First-principles data

Formula; Space group; System; Method; Remark; Result
adsorbed CH2NH2 on Si-terminated TaSi2(10-12); -; -; rev-vdW-DF2; this method missed its lab check; ΔEf (vs. CH4(g), NH3(g), H2(g)) 0.06 eV
the reaction Ru(cymene)(chd)* → Ru(cyclo[C(C(CH3)2)CHCHC(CH3)CHCH])(chd)* + H* on Ru(0001); -; chd: 1,3-cyclohexadiene, cymene: p-cymene; harmonic transition-state theory on r²SCAN+rVV10//rev-vdW-DF2; "the same calculation in rev-vdW-DF2 missed its lab check on barriers; a bond is so stretched that an adsorbate may be little more than its pieces"; log10(k_rev/s⁻¹) at 300 °C, per site at unit coverages -10.7
1,2,4-triazole adsorbed on Co(0001), with a full layer of H in fcc hollows; -; molecular adsorption, coverage 1.19 nm⁻²; r²SCAN+rVV10; not checked against measurements; adsorption energy, negative when adsorption is favourable -0.42 eV
a shorted capacitor of polar (Pca21) ZrO2 (001) between Pd(111) electrodes; -; 8 cation planes thick, fcc Pd strained to fit the film, abrupt single-domain model, polarization counted from cubic fluorite; spin-polarized r²SCAN+rVV10 on geometries relaxed without spin; "the same calculation in HSE06 missed its lab check; the electrode is strained by up to 5.9%"; "electron injection barrier at the electrode from which the polarization points away 2.29 eV; electron Schottky barrier height with polarization pointing toward the interface 2.60 eV; depth of the valence-band maximum below the electrode Fermi level (P away from the interface) 2.11 eV; Schottky barrier for holes ΦBp (P toward the contact) 1.80 eV"
Mo(OH)Cl4 adsorbed on the Mo (321) facet; -; -; r²SCAN+rVV10//rev-vdW-DF2; "the same calculation in rev-vdW-DF2 missed its lab check; some starts fell apart, so it may be short-lived"; ΔE_form (ref. Mo(s), HCl(g), H2O(g), H2(g)) -8.09 eV
reaction Ir(MeCp)(chd)* + O* → Ir(MeCp)* + cyclo[CH(O)CHCH2CH2CHCH]* on Ir(211); -; chd: 1,3-cyclohexadiene; RPBE//rev-vdW-DF2; "a much lower path may exist; only an estimate, as no saddle converged"; transition-state energy relative to the separately adsorbed reactants 2.81 eV
gas-phase HfCl3(OSiH3) fragmenting into HfCl2(OSiH3) and atomic chlorine; -; -; r²SCAN-D4//ωB97X-D3(BJ); not checked against measurements; BDE at 0 K 5.29 eV
a bilayer of H-WSTe (Te-W-S from the bottom) on WSe2 in AbA CaC stacking; -; sites lettered from the bottom, anions in capitals, strained to a common lattice; HSE06-D3(BJ) on r²SCAN+rVV10 geometries; not checked against measurements; potential step (top vacuum minus bottom vacuum) -1410.5 mV
ZnGaInO4; P2/m, #10; substitutional P impurity at the O site, ordered cations, at the O site with nearest neighbours 2 Ga + 2 Zn (d_avg = 2.03 Å), spin moment 1 μB in the +2 charge state and 0 μB in the +1 charge state; DD-r²SCAN; one charge is never the lowest (negative U); "(2+/+) charge transition level above the VBM 1.85 eV; (2+/+) charge transition level below the CBM 2.24 eV"
CF3COOH on OH-terminated 4H-SiC(0001), all top-layer Si dangling bonds capped by OH; -; molecular adsorption, coverage 1.02 nm⁻²; r²SCAN+rVV10; "not checked against measurements; an idealized termination"; adsorption energy, negative when adsorption is favourable -0.72 eV
a free-standing (011) film of 8 cation layers cut from monoclinic (P21/c) HfO2; -; with 4 H2O taken up on each face per 37 Å² cell; r²SCAN+rVV10; "not checked against measurements; some molecules are loosely bound and turn easily; sensitive to the arrangement of H; the k-mesh can miss a band edge"; ionisation potential averaged over the two faces 5.25 eV
gaseous ReH2⁻; -; quintet, anion of: rhenium dihydride; ωB97X-D3(BJ); -; "net Hirshfeld charge on the Re atom -0.49 e; Hirshfeld atomic charge of each H -0.26 e; Hirshfeld spin density on Re 3.93; Hirshfeld spin population per H atom 0.04"
gaseous tetrakis(dimethylamido)titanium (Ti(NMe2)4); -; "C atom (bonded to 3 H and N; one of 8 alike), isolated molecule"; r²SCAN ΔSCF on r²SCAN+rVV10 geometries; -; "C 1s ionization potential (IP, relative to vacuum, aligned to one experimental line) 290.77 eV; C 1s core-level shift with respect to C bound to 4 H atoms in gaseous CH4 -0.07 eV; initial-state component of the C 1s binding energy shift with respect to C coordinated by 4 H atoms in gaseous CH4 0.88 eV; final-state contribution to the C 1s core-level shift relative to C bonded to 4 H in gas-phase CH4 -0.95 eV"
water attack on a Si(OH)3-CH2SiH3 cluster representing SiC or SiCO with Si–C bond rupture in aqueous medium; -; +4 explicit H2O, pure H2O, associative; PBE0-D3(BJ)/SMD//B3LYP-D4; this method missed its lab check; "ΔG of the reactant complex vs. separated reactants (25 °C) 10.6 kJ mol⁻¹; Gibbs free energy of the first transition state (Si-O bond formation and 2 H transfers) relative to the separated reactants at 25 °C 94.5 kJ mol⁻¹; Gibbs free energy change for forming the intermediate adduct from the separated reactants at 25 °C 96.4 kJ mol⁻¹; G(TS2) − ΣG(isolated reactants) for Si–C bond breaking with H transfer at 25 °C 171.9 kJ mol⁻¹; G(product complex) − G(separated reactants) at 25 °C -61.1 kJ mol⁻¹"
aqueous conversion of [Zr(O2)(OH)3(H2O)]⁻ (trigonal prismatic, singlet, ligand bound by 2 O) to [Zr(HO2)(OH)4]⁻ (trigonal prismatic, singlet, ligand bound by 1 O and 1 OH, protonated at coordinated O); -; "balanced by liquid water; ligand, in any protonation state: peroxide"; ωB97M-V/SMD//B3LYP-D4 with 12 explicit outer waters and a learned potential's vibrations; "not checked against measurements; unsure by about 10 kJ/mol"; standard Gibbs energy difference (products − reactants) at 25 °C 34.0 kJ mol⁻¹
reaction Ti(CH3CH(CH3)O)4(NH)* + H* → Ti(CH3CH(CH3)O)3(NH)* + CH3CH(CH3)OH* on N/Ti-terminated TiN(100); -; -; harmonic transition-state theory on r²SCAN+rVV10//rev-vdW-DF2; "the same calculation in rev-vdW-DF2 missed its lab check on barriers; the saddle is only one stage's, and another may be higher; DFT didn't follow the whole path"; "base-10 logarithm of the per-site forward rate constant in s⁻¹ at 200 °C and unit coverages -0.7; base-10 logarithm of the per-site forward rate constant in s⁻¹ at 300 °C and unit coverages 1.7; base-10 logarithm of the per-site forward rate constant in s⁻¹ at 400 °C and unit coverages 3.4; log10(k_rev/s⁻¹) at 300 °C, per site at unit coverages 6.7"
V_O near an interface of Hf0.5Zr0.5O2/SiO2/Si(001); -; 0.9 Å into the amorphous Hf0.5Zr0.5O2 from interface 3, the second interface of SiO2 with Hf0.5Zr0.5O2, at a site bonded to 1 Si + 2 Zr, Fermi level at the VBM of Si, against O2 molecules; HISS; "one site in one model; not checked against measurements"; "formation energy of the +1 charge state 6.45 eV; formation energy of the 0 charge state 6.36 eV; formation energy of the -1 charge state 7.91 eV"
rock-salt ZnO doped with 50 at.% Mg (cation basis); -; fully relaxed Zn24Mg24O48 supercell, one special quasi-random structure; r²SCAN+rVV10; -; "effective coordination number of Zn 6.0; average length of bonds to Zn 2.124 Å; effective coordination number of Mg 6.0; average length of bonds to Mg 2.102 Å; effective coordination number of O 6.0; average length of bonds to O 2.112 Å"
Al2Cu; I4/mcm, #140; freestanding (110) thin film (t = 1.41 nm), 13 atomic planes, both surfaces truncated at the Al plane 1.35 Å above the next Al plane, current in the [001] direction at 300 K, site-projected within atomic spheres; DFT (r2SCAN); -; fraction of the ballistic conductance carried by layer 7 from the top (Cu) 18.1 %
electron-induced dipolar dissociation (DD) of an isolated IF molecule into I⁺ and F⁻; -; -; ωB97M-V//ωB97X-D3(BJ); not checked against measurements; thermodynamic threshold energy at 0 K 9.64 eV
C40 NbSi2; P6222; -; r²SCAN + SOC; not checked against measurements; "specific Sharvin conductance, (0001) plane 0.347 ×10¹⁵ S/m²; specific Sharvin conductance, (10-10) plane 0.353 ×10¹⁵ S/m²; specific Sharvin conductance, (11-20) plane 0.364 ×10¹⁵ S/m²; specific Sharvin conductance, (10-11) plane 0.378 ×10¹⁵ S/m²; direction-averaged specific Sharvin conductance 0.371 ×10¹⁵ S/m²"
Hf(NEtMe)4 adsorbed on dried amorphous SiO2, with strained, exposed Si and 1.4 free OH per nm²; -; molecular adsorption, coverage 0.69 nm⁻²; ωB97M-V//r²SCAN+rVV10; "the same calculation in r2SCAN+rVV10 missed its lab check; one small patch, and a learned potential made the glass; the surface is metastable, as it has a lower form; at best metastable, as a reacted form is lower in r2SCAN+rVV10"; adsorption energy, negative when adsorption is favourable -2.16 eV
an isolated pair of neutral N and Lu atoms; -; lowest electronic state found, classical scattering by the repulsive part of the potential, by centre-of-mass energy; scalar-relativistic ωB97M-V; not checked against measurements; "elastic momentum-transfer cross section Qm at 100 eV 2.60 Å²; elastic momentum-transfer cross section Qm at 300 eV 1.62 Å²; elastic momentum-transfer cross section Qm at 1000 eV 0.835 Å²; elastic momentum-transfer cross section Qm at 3000 eV 0.399 Å²"
Σ5 (210)[001] symmetric tilt grain boundary of Cu3Au-type Al3Sc with substitutional Ti on Al sites; -; solute coverage of 2.68 nm⁻²; DFT (r2SCAN); the functionals differ on the solute's moment; magnetic moment at the Ti solute site 0.77 μB